formula, symmetry, system, theory, remark, CBM depth below vacuum [eV]
BiSbSeTe2, R3m, "sheet, 1 layer", HSE06@PBE, doubtful, 4.20